Simulation summary

InCsBr₂ (C2/c); PET-OMat-S (machine-learned potential) (remark: doubtful: it relaxed to a cell whose proportions differ from the given one's by over 8%); G_Hill 3.49 GPa; polycrystalline Young's modulus (Hill) 9.03 GPa; Poisson's ratio (Voigt–Reuss–Hill average) 0.294; polycrystalline longitudinal elastic wave velocity v_l 1.806 km s⁻¹; transverse sound velocity v_t of the polycrystalline aggregate 0.975 km s⁻¹; elastic Debye temperature θ_D 90.34 K
Sn₂CaTe₃ (P3̄m1); MACE-MPA-0 (machine-learned potential); G_Hill 21.10 GPa; polycrystalline Young's modulus (Hill) 53.28 GPa; elastic tensor component C11 62.95 GPa; elastic tensor component C12 18.81 GPa; elastic tensor component C13 28.57 GPa; elastic tensor component C33 59.58 GPa
ordered In₀.₂Al₀.₈N (Imm2); r²SCAN; G_Hill 112.6 GPa; polycrystalline Young's modulus (Hill) 283.3 GPa; Poisson's ratio (Voigt–Reuss–Hill average) 0.258; theoretical Vickers hardness (H_v, empirical model) 17.01 GPa; polycrystalline longitudinal elastic wave velocity v_l 8.952 km s⁻¹
Ni₅Cr (P6̄2m); MACE-MPA-0 (machine-learned potential); G_Hill 92.77 GPa; polycrystalline Young's modulus (Hill) 241.4 GPa; elastic tensor component C11 354.0 GPa; elastic tensor component C12 156.9 GPa; elastic tensor component C13 109.6 GPa; elastic tensor component C33 363.8 GPa
Cd₃BeTe₂Se₂ (Cmm2); MACE-MPA-0+D3(BJ) (machine-learned potential); G_Hill 15.43 GPa; polycrystalline Young's modulus (Hill) 41.92 GPa; maximum zone-centre vibrational frequency of the computational cell 437.4 cm^-1; ΔE_mix vs. P4̄3m BeCd₃Se₄ and P4̄3m BeCd₃Te₄ 18.29 meV atom⁻¹; Poisson's ratio (Voigt–Reuss–Hill average) 0.359; polycrystalline longitudinal elastic wave velocity v_l 3.527 km s⁻¹
Ga₅B₃P₈ (R3m); PET-MAD-S 1.6 (machine-learned potential); G_Hill 70.36 GPa; polycrystalline Young's modulus (Hill) 171.8 GPa; elastic tensor component C11 193.4 GPa; elastic tensor component C12 54.58 GPa; elastic tensor component C13 45.90 GPa; elastic tensor component C33 248.8 GPa
LiO₄Cl (I4̄2m); LDA; G_Hill 20.35 GPa; polycrystalline Young's modulus (Hill) 51.57 GPa; elastic tensor component C11 75.54 GPa; elastic tensor component C12 41.38 GPa; elastic tensor component C13 26.68 GPa
MoCaS₄ (I4₁/a); PET-OMAD-S (machine-learned potential); G_Hill 14.75 GPa; polycrystalline Young's modulus (Hill) 39.61 GPa; elastic tensor component C11 67.49 GPa; elastic tensor component C12 32.80 GPa; elastic tensor component C13 32.34 GPa; elastic tensor component C33 51.79 GPa